Computed values

According to HSE06, Ir3PtCu4 in P4/mmm has a computed band gap of 0.00 eV. According to r2SCAN+rVV10, CaAuH3 in R3m has a computed band gap of 0.69 eV. At the r2SCAN+rVV10 level, RhSn2 in I4/mcm shows a computed band gap of 0.00 eV. Measurements on it find a band gap of 0 eV (C16, a metal, no gap). According to PBEsol, Au2CdSnS3Se in Cm, No. 8 (lattice fixed to that of Ag2CdSnS3Se) (remark: doubtful: the gap is so narrow that the bands may be crossed or inverted) has a computed band gap of 0.02 eV.